formula, symmetry, system, theory, remark, result
"Cu2O(100) surface bearing 5.6 bridging OH groups per nm², representing the native oxide of copper", -, "reaction Hacac → acac* + H* (by O-H scission; Hacac = acetylacetone (enol)), cell footprint 1.43 nm², gas pressure set to 10 Pa", transition-state theory on r²SCAN+rVV10, "this method missed its lab check on sticking probabilities; the product can fall back, so it assumes a further step that takes 1 s; with estimated vibrations", "base-10 logarithm of the per-site net rate in s⁻¹ at 150 °C, assuming no competing reactions -2.1; base-10 logarithm of the per-site net rate in s⁻¹ at 250 °C, assuming no competing reactions -4.3; base-10 logarithm of the per-site net rate in s⁻¹ at 350 °C, assuming no competing reactions -5.8; base-10 logarithm of the per-site net rate in s⁻¹ at 450 °C, assuming no competing reactions -6.8"
c-[C(C(C)(CH3))CCHC(CH3)(O)CHCH]* + O* → c-[C(C(C)(CH2))CCHC(CH3)(O)CHCH]* + OH* on Ru(10-11), -, -, optB88-vdW//rev-vdW-DF2, the same calculation in rev-vdW-DF2 missed its lab check, activation energy Ea (reference: reactants adsorbed separately) 1.43 eV
adsorbate-free Si(001)-(2×1), -, "reaction C (second layer) + Si (top layer) → C (top layer) + Si (second layer) (direct exchange between the top two layers; the two bonded atoms swap places directly, with no adatom or vacancy to help), 2.36 nm² simulation cell", HSE06-D3(BJ)//r²SCAN+rVV10, not checked against measurements; a bare dimer is flat rather than buckled in some state, "energy of reaction -0.51 eV; energy of reaction to the product, lowest-energy site found -0.65 eV"
"InGaZnO4 (amorphous, quench rate = 270 K/ps)", -, "O atom (bonded to 1 In, 1 Ga and 1 Zn; 3.74 Å from the defect) at interstitial H (charge +1; as a hydroxyl; nearest metals Ga at 2.4 Å, Ga at 2.6 Å, In at 2.7 Å, In at 2.8 Å and Ga at 2.9 Å)", r²SCAN, such values missed their lab check; a learned potential made the glass, ¹⁷O quadrupole coupling constant (C_Q) 5.59 MHz; EFG asymmetry parameter η 0.35
the product complex of the gas-phase ligand exchange GeCl4 + Al(N(CH3)2)3 → GeCl3N(CH3)2 + Al(N(CH3)2)2Cl, -, singlet, ωB97X-D3(BJ), -, Ge–Cl distance (bond broken in the reaction) 4.06 Å; MBO of the Ge–Cl bond that breaks in the reaction 0.00; Al–N distance (bond broken in the reaction) 1.94 Å; MBO of the Al–N bond that breaks in the reaction 0.68; r_Ge–N (bond formed during the reaction) 2.02 Å; MBO(Ge–N) for the bond formed during the reaction 0.66
GaN (space group P6_3mc) doped with 9.2×10²⁰ cm⁻³ of S replacing 2.08% of the N atoms, -, "neutral dopants in a periodic supercell, undoped r2SCAN lattice parameters, without SOC", HSE06 on r²SCAN geometries, not checked against measurements, number of free electrons per dopant atom 1; calculated EC − EV of the undoped host 3.197 eV
an SnS-type monolayer of SnS, -, "at +4% strain along the armchair axis with the other axis held, relaxed from a polar start", r²SCAN, not checked against measurements, "2D normal stress along the armchair axis (tension positive, compression negative) 0.46 N/m; zigzag 2D stress σ_zig (positive = tensile) 0.59 N/m"
otherwise hydrogen-terminated Si(110) surface, -, "band of the bend of SiH bonded to three Si (4 modes per cell) at the reacting site before the step SiH2Cl2(g) → SiH2Cl* + Cl* (at two bonded surface atoms (bare Si and bare Si)), slab model with a cell area of 1.3 nm²", GGA-PBEsol, not checked against measurements, out-of-plane IR intensity per cell 1.4 km/mol
"amorphous Al2O3 with 7.2 OH per nm², carrying the product of Mo(cht)(CO)3 → Mo(cht)(CO)2* + CO", -, "reaction Mo(cht)(CO)2* + H2 → MoH(CO)2(cht·H)*, cell footprint 1.11 nm², gas pressure set to 10 Pa", transition-state theory on ωB97M-V//r²SCAN+rVV10, "not checked against measurements; a higher saddle may lie on the way; one patch of a glass that a learned potential made; the product can fall back, so it assumes a further step that takes 1 s; the slab has a lower form; with estimated vibrations", "base-10 logarithm of the per-site net rate in s⁻¹ at 150 °C, assuming no competing reactions -16.5; base-10 logarithm of the per-site net rate in s⁻¹ at 250 °C, assuming no competing reactions -15.3; base-10 logarithm of the per-site net rate in s⁻¹ at 350 °C, assuming no competing reactions -14.5; base-10 logarithm of the per-site net rate in s⁻¹ at 450 °C, assuming no competing reactions -14.0"
the gas-phase reaction SiCl3(CH2CH2CH3) + Si(NH2)3 → SiCl2(CH2CH2CH3) + SiCl(NH2)3, -, "second reactant: a molecular model of a K centre, which is a threefold Si with an unpaired electron; surface modeled: silicon nitride", PBE0-D3(BJ)//ωB97X-D3(BJ), not checked against measurements, reaction enthalpy ΔHr (298 K) -30.7 kJ/mol
"anatase TiO2 (101) (bulk I41/amd, free-standing slab, 4 cation layers)", -, "2×1 in-plane cell, uptake of 2 HCl per face per 39 Å²", one-shot HSE06 on r²SCAN+rVV10 orbitals and geometries, not checked against measurements; sensitive to the arrangement of H; the k-mesh can miss a band edge, VBM depth below the mean vacuum level of the two faces 8.74 eV
"non-centrosymmetric orthorhombic HfO2 (Pca2_1) with a cation-site Al fraction of 12.5%, a compensating O-site vacancy fraction of 3.12% and the dopants filling neighbouring cation sheets one at a time perpendicular to the a direction", -, "fully relaxed (zero stress), Hf28Al4O62 supercell, single ferroelectric domain, Voigt axes 1 ∥ long lattice vector and 3 ∥ P counted from fluorite", GGA-PBEsol, not checked against measurements, e33 -2.14 C/m²; e31 -2.05 C/m²; e32 -1.56 C/m²; e15 -0.28 C/m²; e24 0.63 C/m²
the gas-phase dissociative ionization e⁻ + OsS2 → OsS⁺ + S + 2 e⁻, -, -, r²SCAN-D4//ωB97X-D3(BJ), not checked against measurements; a ground state's spin is unsure, thermochemical reaction threshold ΔE(0 K) 13.53 eV
"CHCHCHC(C)C(a) → CHCHCH(a) + CCC(a), NiSi(111), Ni/Si termination", -, -, optB88-vdW//rev-vdW-DF2, the same calculation in rev-vdW-DF2 missed its lab check, transition-state energy relative to the adsorbed reactant 0.83 eV
GaAs (F-43m) with Cd on 6.25% of the Ga sites (1.4×10²¹ cm⁻³), -, "periodic array of neutral dopants, at the undoped r2SCAN lattice, no spin-orbit coupling", HSE06 on r²SCAN geometries, not checked against measurements, "shift of the valence band maximum on doping, referenced to the host atomic cores 0.172 eV; spectral weight PKm(k) of the valence band edge state 93 %; fraction of the valence band edge state on cadmium 3.9 %; EC(doped) − EC(undoped) with the host cores aligned 0.114 eV; unfolded weight at the conduction band edge Ec 94 %; Cd contribution to the conduction band minimum 1.1 %"
"lone HCl molecule on a substrate-free, pristine SiO2 sheet with the hexagonal bilayer structure", -, TS geometry for crossing the membrane, r²SCAN+rVV10, -, COM–sheet midplane separation 2.07 Å; angle between the line from the molecule's Cl to its H and the normal that points away from the sheet 52 degrees; net charge of the molecule from Bader analysis -0.01 e; minimum Cl(molecule)–Si(membrane) separation 3.05 Å; minimum H(molecule)–O(membrane) separation 1.91 Å; minimum Cl(molecule)–O(membrane) separation 2.67 Å
wurtzite AlN with Zn on 4.17% of the cation sites and Ta on 2.08% of the cation sites, -, "stress-free, one quasi-random Al45Zn2TaN48 cell", r²SCAN+rVV10, this method missed its lab check, "thickness-extensional coupling factor squared, k_t² 7.2 %"
gaseous Zr(OtBu)⁻, -, "triplet, anion of: (tert-butoxo)zirconium", ωB97M-V//ωB97X-D3(BJ), "the singlet is spin-contaminated, so the true gap is probably about twice this", "singlet–triplet splitting ΔEST (singlet minus triplet, no ZPE) 0.31 eV"
"TiN (100), bare", -, "reaction Mo(NMe2)4 → C8H23MoN4* + H* (by C-H scission, on the surface's metal atoms; Mo(NMe2)4 = tetrakis(dimethylamido)molybdenum), 1.16 nm² periodic slab model", r²SCAN+rVV10, this method missed its lab check on barriers; crowded by its periodic images; the path was followed in a higher electronic state, reaction barrier from the adsorbed state 0.31 eV; ETS − E(separated reactants) -2.96 eV
"dissociative electron ionisation of an isolated IF molecule (products: I, F⁺, 2 e⁻)", -, -, PBE0-D3(BJ)//ωB97X-D3(BJ), not checked against measurements, thermochemical reaction threshold ΔE(0 K) 20.05 eV
gaseous Co(OH)2⁺, -, "quintet, cation of: dihydroxocobalt", ωB97X-D3(BJ), -, Co Hirshfeld charge 0.96 e; net charge of each hydroxo group from Hirshfeld population analysis 0.02 e; net Hirshfeld spin population at the Co site 3.05; Hirshfeld spin population on each OH ligand 0.47
"Zn/W co-substituted AlN in the layered hexagonal phase, kept flat, with cation-site fractions of 25% and 8.33%, respectively", -, "cell and ions relaxed to zero stress, single Al32Zn12W4N48 SQS cell", r²SCAN, not checked against measurements; an electronic state is unsure, a 3.350 Å; unit-cell dimension along the c axis 4.311 Å
lone chromium adatom on suspended monolayer 1H-MoSe2 with a molybdenum monovacancy, -, at its landing site, r²SCAN+rVV10, -, "Bader charge on the Cr atom 1.08 e; Hirshfeld spin population of Cr, N↑ − N↓ 1.65 Bohr magnetons; total spin magnetic moment 0 Bohr magnetons; distance of closest approach between Cr and Se atoms 2.46 Å"
tetragonal LaNi2Sn2, "I4/mmm, No. 139", r2SCAN lattice parameters and atomic positions, HSE06 + Boltzmann transport with a constant mean free path, not checked against measurements, "transverse orbital magnetoresistance ratio averaged over three axes for field times mean free path of 100 T nm 1.1 %; transverse orbital magnetoresistance ratio averaged over three axes for field times mean free path of 1000 T nm 19 %; longitudinal orbital magnetoresistance Δρ/ρ at Bℓ = 100 T nm, averaged over three axes 0.44 %; longitudinal orbital magnetoresistance Δρ/ρ at Bℓ = 1000 T nm, averaged over three axes 8.4 %"
SiCl4/W(110) adsorption system, -, -, RPBE//rev-vdW-DF2, the same calculation in rev-vdW-DF2 missed its lab check, "ΔE_ads (negative for stable adsorption) 0.61 eV; energy of formation from HCl(g), SiH4(g) and H2(g) -2.14 eV"
cubic Mo3Si, "Pm-3n, No. 223", "Mo randomly substituted for Si, concentration 25% on the silicon sublattice, 6.2 per 100 sites overall, frozen ions, orientationally averaged", r²SCAN + Kubo-Greenwood on PBEsol geometries, not checked against measurements, electrical resistivity in the T → 0 limit 71.4 micro-ohm cm; residual resistivity per unit defect concentration 11 μΩ cm per % of sites
gas-phase ion-pair formation e⁻ + SnH2(SiH3) → SnH2⁺ (as loosely held pieces) + SiH3⁻ + e⁻, -, -, ωB97M-V//ωB97X-D3(BJ), not checked against measurements, thermochemical reaction threshold ΔE(0 K) 8.02 eV
free-standing (100) slab of tetragonal (P42/nmc) HfO2 with 8 cation layers, -, "reference cell for hkl: 3.6 × 3.6 × 5.2 Å, adsorbate loading per face: 1 HCl per 37 Å²", r²SCAN+rVV10, not checked against measurements, bond length averaged over surface chlorine atoms attached to 1 cation 2.41 Å; Bader charge averaged over surface Cl atoms with 1 cation–Cl bond -0.68 e; ⟨dM–O⟩ for surface μ_3-O 2.09 Å; average Bader charge on surface O atoms bonded to 3 cations -1.30 e; mean d(M–OH) for surface OH bonded to 2 cations 2.20 Å; mean net Bader charge of OH bridging 2 cations at the surface -0.70 e
an O vacancy near the interface of amorphous Al2O3 on β-Ga2O3(-201), -, "3.4 Å into the amorphous Al2O3 from interface 2, at a site bonded to 3 Al", TASK, one site in one model; a nearby site is lower; a lower state of another sort isn't counted; a lower structure may be missing; the same calculation in HSE06 missed its lab check, (+2/0) charge transition level above the VBM of β-Ga2O3 3.55 eV
CH3O_ads → HCHO_ads + H_ads on aluminum-terminated Al3Ti(110), -, -, rev-vdW-DF2, this method missed its lab check, transition-state energy relative to the adsorbed reactant 1.44 eV
bare (111)-oriented aluminum surface, -, "surface Al atom (bonded to 6 Al, and to N of the adsorbate; 0.6 Å above the adsorbate-free surface's top heavy atom) beside the adsorbed product of the step SiMe3(NMe2) → SiMe3* + NMe2*, θ = 0.91 nm⁻²", r²SCAN on r²SCAN+rVV10 geometries, the product may have lower forms, "ground-state QTAIM charge of Al 0.96 e; Q_Bader of Al (final state, incl. core-hole charge) -0.11 e"
BF3 on clean Ir(111), -, "non-dissociative adsorption, θ = 0.98 nm⁻²", r²SCAN+rVV10, -, sum of the net atomic Bader charges over the adsorbate -0.06 e; ΔΦ_ads -0.08 eV